Calculated properties

## TlGdSiS$_{4}$ (P2$_{1}$), 155Gd Mössbauer spectroscopy
r2SCAN+rVV10 results
Gd isomer shift relative to the SmPd$_{3}$ source: 0.56 mm/s
gadolinium nuclear quadrupole coupling e²Qq: 3.21 mm/s
principal EFG component V$_{zz}$ at the Gd site: 7.30 ×10²¹ V/m²
η$_{Q}$(Gd): 0.97

## Na$_{3}$AlCr$_{2}$Se$_{6}$ (C2/m)
DFT (r2SCAN) results
E_above_hull: 15 meV per atom
cohesive energy: 3.54 eV atom⁻¹
mass density: 4.49 g/cm³

## K3BiAs6Se12 (P-3)
r2SCAN+rVV10 results
ratio of bulk modulus to shear modulus: 1.63
longitudinal sound velocity v$_{L}$: 2.77 km s⁻¹
transverse wave speed c$_{T}$: 1.61 km s⁻¹
average acoustic velocity: 1.79 km s⁻¹
characteristic Debye temperature Θ: 174 K
minimum lattice thermal conductivity: 0.36 W/m·K

## CsTiPSe$_{5}$ (P$\bar{1}$)
r2SCAN+rVV10 results
occupied Se 4p band centre relative to the VBM: -2.02 eV

## La$_{6}$Rh$_{2}$O (P2$_{1}$/c)
DFT (r2SCAN) results
avg. Bader vol. (La): 28.8 Å³
avg. Bader vol. (Rh): 31.8 Å³
avg. Bader vol. (O): 13.9 Å³

## La$_{2}$PdCu$_{3}$Sb$_{4}$ (P$\bar{4}$m2)
DFT (r2SCAN) results
ρλ product along the least favorable axis: 101 ×10⁻¹⁶ Ω m²

## Y2BiRuO8 (Cmmm)
hybrid DFT (HSE06) results
calculated band-gap energy: 1.6 eV

## KNaMoF$_{6}$ (P$\bar{3}$1c)
r2SCAN+U results
effective mass of electrons in the (001) plane: 44 m_0
electron effective mass along c: 37 m_0